r2SCAN predicts that Nb3O8V (Cm) has a μ_0M_s of 0.22 T and a spin polarisation at the Fermi level of 60 %.

r²SCAN with HSE06 band edges gives interstitial Cr in RbBiCr4O14 (P21/c) (remark: further charges may be stable) a (1+/0) thermodynamic transition level above the valence band edge of 2.90 eV and a (1+/0) thermodynamic transition level below the conduction band edge of 0.53 eV.

r²SCAN+rVV10 predicts that a self-trapped electron in orpiment (As2S3) (P21/c) (remark: no self-trapped carrier was found) has a trapping energy of 0.00 eV.

r²SCAN+rVV10 with HSE06 band edges predicts that a Cl_Se center in InSe3Si (C2/m) (Wyckoff position 4i (0.31, 0, 0.39), at the chemical potential limit that most favours the defect) has an energy of formation for net charge +1 with the electron chemical potential at the VBM of -0.08 eV and an energy of formation for net charge -1 with the electron chemical potential at the VBM of 2.05 eV.

r2SCAN predicts that a V_Co (q = 0) center in Co3Si (P63/mmc) (μ_Co at the Co-rich limit) has a defect formation enthalpy ΔH_f of 1.03 eV.

HSE06 predicts that an Y_Ca center in B1 CaSe has a (1+/0) thermodynamic transition level above the valence band edge of 2.92 eV and a (1+/0) thermodynamic transition level below the conduction band edge of 0.05 eV.

r2SCAN predicts that GeN4SnZn2(101) surface (I-4) (terminated by half a layer of Zn over N and Zn, from the bulk band edges) has an E_vac − E_CBM of 4.93 eV.

r²SCAN with HSE06 band edges gives an Al_Si center in AsCdPSi (Cc) a (0/1-) thermodynamic transition level above the valence band edge of 0.02 eV and a (0/1-) thermodynamic transition level below the conduction band edge of 1.79 eV.